compound, symmetry, system, theory, result
Hf₂Se₃, #148, -, GGA-PBEsol, electronic DOS in a window of about ±0.4 eV centered on the Fermi energy 0.400 states/eV per atom
Ti3AlC, C2/m, "Co substituting for Al, 1 in 7", GGA-PBEsol, electronic DOS in a window of about ±0.4 eV centered on the Fermi energy 0.645 states/eV per atom; spin polarisation of the electronic states near the Fermi level 0.62 %; cell spin magnetic moment 0.998 μ_B; maximum spin magnetic moment on a single atom 1.177 μ_B
GaGeSb, #164, "Si replacing Ge, 1 in 8", HSE, electronic DOS in a window of about ±0.4 eV centered on the Fermi energy 0.051 states/eV per atom
CrSnTe₈V₃, #160, -, r²SCAN, electronic DOS in a window of about ±0.4 eV centered on the Fermi energy 0.312 states/eV per atom; spin polarisation of the electronic states near the Fermi level 64.10 %; maximum spin magnetic moment on a single atom 3.336 μ_B